Computed values

With PBEsol, we obtain for C_N (next to 3 Ta and 3 Ti) in Ti3TaAl2N2 [P3m1, #156] (1 of 8 replaced) (remark: doubtful) a substitution energy of 1.24 eV.